Simulation summary

r²SCAN run on BeSiB2As4 (I-4, tetragonal), (110) slab (remark: may be polar) finished: surface formation energy = 1.22 J m⁻²
HSE06+D3 run on WMoTe4 (P-6m2, hexagonal) finished: magnetization M = 0.00 μ_B/atom
r2SCAN+rVV10 run on B2P2H10 (P1, triclinic) finished: E_f = -0.12 eV atom⁻¹
r2SCAN+rVV10 run on Sr(NH3)2Te (Fddd, orthorhombic) finished: magnetization M = 0.00 μ_B/atom